orthorhombic LaInO3 [Pnma] by r2SCAN+rVV10 with independent particles and HSE06's gap => Abbe value 35.4, polarization anisotropy of the absorption onset 0.13 eV, independent-particle electronic dielectric constant 4.19, photovoltaic efficiency limit for an absorber thickness of 500 nm 0.0 %, absorption coefficient at 589 nm 0.00 per μm
GdIr [Cmcm] by r2SCAN => G 35 GPa, E 95 GPa
(010)-oriented YSc2Sb surface [Cmcm] by r2SCAN => electron work function 2.3 eV
Mg3BiSb [P21/m] by HSE06 => calculated minimum vertical gap between the valence and conduction bands 0.69 eV, ρ 4.98 g cm⁻³, signed distance to the hull of all other phases (positive above) 6 meV/atom
Sb4Se3 [Pnma] by HSE06 => calculated minimum vertical gap between the valence and conduction bands 1.86 eV
Cu3Ga3SiTe8 [P-4] by HSE06 => E_f -0.4 eV/atom
BaAgIn2Sn [I4mm] by r2SCAN => magnetic moment per atom 0.0 μB per atom
MgSnAsP [I2_12_12_1] by r2SCAN, averaged at 300 K, over all directions => mean hole effective mass mh* 0.60 m₀